Simulation summary

crystal, symmetry, system, theory, remark, work function Φ [eV]
orthorhombic AlNi4(100), Imma, 7.6 Å film, r²SCAN, doubtful, 4.73
Al5NiCo2Ru2, -, "(11-20) film, about 8 Å thick (on the ordered crystal's own axes), with Ga for the outermost Al", GGA-PBEsol, -, 4.87
orthorhombic Ga2Zn6Mg(010), Immm, 3.7 Å film, r²SCAN, doubtful, 4.02
Zr2Pt2Ga, C2/c, "(100) surface, 17.7 Å film", HSE06, -, 3.86
orthorhombic Au2GeSb(100), Pmmn, 12.5 Å film, rev-vdW-DF2, -, 4.68
Ta2BP, P63/mmc, "(11-20) surface, 8.3 Å film", HSE06, -, 4.24
orthorhombic RuTi2(010), Cmcm, 6.6 Å film, r²SCAN, -, 4.35
monoclinic TaHf2Se6, C2/m, "sheet, 2 layers", r2SCAN+SOC, -, 4.99
Sr2Ag2NiO2Se2, I4/mmm, "(100) surface, 5.9 Å film", r²SCAN, -, 3.75
monoclinic Y5LaSb6(010), C2/m, 13.1 Å film, LDA, -, 4.21
orthorhombic Al3Ni3Co(100), Imm2, 6.6 Å film, r²SCAN, -, 4.35
tetragonal Sc4AsSe4(110), I4/m, 18.0 Å film, GAM, -, 3.77
TiMoSi, Pnma, "(001) surface, 12.0 Å film", vdW-DF2, -, 4.27
NiSn3, P63/m, "(0001) surface, 7.9 Å film", r2SCAN+rVV10, -, 4.23
tetragonal Al4CoRu3(100), I4/mmm, 4.2 Å film, vdW-DF-cx, -, 4.57
rock-salt GaTe, Fm-3m, "(001) surface, 14.5 Å film", GGA-PBEsol, doubtful, 4.61
L21 SnCo2Ti(110), -, 8.5 Å film, GGA-PBEsol, -, 4.33
tetragonal Fe2EuP2(101), I4/mmm, 3.5 Å film, HSEsol, doubtful, 4.63
tetragonal NiNbSi2(100), P4/nmm, 8.9 Å film, WC, -, 4.62
tetragonal Al5NiCoRu3(110), P4mm, 6.3 Å film, LDA, -, 4.90
Ti2Mo2Rh, I4/mmm, "(110) surface, 4.4 Å film", r²SCAN, -, 4.30
tetragonal Pt3CaSi(100), I4mm, 6.0 Å film, r2SCAN+SOC, -, 4.16
Mn2TaTi3, -, "(101) film, about 11 Å thick (on the ordered crystal's own axes), with Re for the outermost Mn", GGA-PBEsol, -, 4.10
tetragonal PtCaGeSi2(100), I4mm, 8.5 Å film, HSE06, -, 4.33
Ni2Zn2Ge, -, "(10-10) film, about 14 Å thick (on the ordered crystal's own axes), with Co for the outermost Ni", HSE06, doubtful, 3.97
Ga3Ba, -, "(10-11) film, about 7 Å thick, with Sn for the outermost Ga", r²SCAN, -, 3.54
TaMoS3Se, Pmc21, "sheet, 2 layers", rVV10, doubtful, 6.07
Ni2PdPt, -, "(11-20) film, about 8 Å thick", HSE06, -, 4.56
cubic AlPtCoMn(110), F-43m, 4.2 Å film, r²SCAN, -, 4.63
tetragonal In5TiSc4(101), P4/mmm, 9.3 Å film, GGA-PBEsol, -, 3.60
monoclinic H2V2O5(100), C2/m, 17.9 Å film, GAM, -, 5.22
tetragonal ZnSc4(101), I4/mmm, 6.4 Å film, GAM, -, 2.91